DFT results

compound	symmetry	case	theory	electronic density of states near the Fermi level (within about 0.2 eV) [states/eV per atom]
WTi	Cmmm	(100)-oriented surface, 9.4 Å thick film	LDA	1.363